DFT results

[ωB97M-V//ωB97X-D3(BJ)] gaseous Fe(C4H6)(CO)3, name: (butadiene)tricarbonyliron: Fe 3d contribution to the orbital occupied by the extra electron in the rearranged anion = 63 %, C 2p contribution to the orbital occupied by the extra electron in the rearranged anion = 16 %, C 2s contribution to the orbital occupied by the extra electron in the rearranged anion = 9 %, O 2p contribution to the orbital occupied by the extra electron in the rearranged anion = 6 %, weight of the added electron's orbital outside the occupied free-atom shells after rearrangement of the anion = 5 %, r_rms of the excess-electron orbital (rearranged anion) = 1.5 angstrom